Compound, Case, Method, Remark, Transition level above valence band of amorphous In2O3 (+2/+1) [eV]
extra O atom at an interstitial site near the amorphous HfO2/amorphous In2O3 interface, "1.1 Å into the amorphous In2O3 from interface 2, bonded to 2 In + 1 O at charge +2, bonded to 1 Hf + 3 In at charge -2", HISS, one site in one model; one charge is only metastable; the glass itself may hold the carrier; includes a wider rearrangement of the stack; the defect moves or rebonds away from this site; not converged with the cell's size; its depth differs with its charge; the same calculation in HSE06 missed its lab check, 3.01